4H-carborundum [P63mc], La_Si, quasicubic silicon position in the 4H lattice, uncharged, spin magnetic moment 1 μ_B by PBEsol (remark: from a small supercell, whose images affect the defect strongly; the force constants are rough; sensitive to a small gap between the defect's levels) => on-site force constant of La (softest direction) 14.9 eV/Å², on-site force constant of La (intermediate direction) 16.3 eV/Å², on-site force constant of La (stiffest direction) 19.4 eV/Å²